crystal, symmetry, case, method, remark, result
tetragonal SnO, -, "F_O–K_Sn pair, charge 0, atom: K with 1 F at 2.53 Å and 3 O at 2.59 to 2.64 Å, part of the defect", HSE06 ΔSCF on r2SCAN geometries, "such values missed their lab check, which had only other elements", K 2p core-level binding energy shift relative to substitutional K on the Sn site in charge state -1 0.31 eV
alpha-quartz SiO2, P3221, "Sn on Si's site next to interstitial K, charge +1, atom: K with 8 O at 2.43 to 2.97 Å and 4 Si at 2.96 to 3.10 Å, part of the defect", HSE06 ΔSCF on r2SCAN geometries, "such values missed their lab check, which had only other elements", K 2p XPS chemical shift vs. interstitial K (q = +1) -0.14 eV